DFT results

[hybrid DFT (HSE06)] HfO2/SiO2 on a (001)-oriented silicon substrate, O atom (bonded to 2 Si at 1.62 Å with an angle of 147°; 3.4 Å from the defect's centre; 2.5 Å into the amorphous SiO2 from the Si/SiO2 interface at the channel's upper face) at a Si dangling bond (backed by two Si and one O) with added CH3 (charge 0; 0.2 Å into the amorphous SiO2 from the Si/SiO2 interface at the channel's upper face) in a stack (remark: one small model of the interface): net charge on O from ground-state IAO population analysis = -0.92 e
[hybrid DFT (HSE06)] SiO2/Si(110) interface, O atom (bonded to 2 Si at 1.62 to 1.67 Å with an angle of 128°; 5.7 Å from the defect's centre; 1.0 Å into the amorphous SiO2 from the interface) at interstitial H (charge -1; 4.5 Å into the Si from the interface) in a stack (remark: one small model of the interface): net charge on O from ground-state IAO population analysis = -0.90 e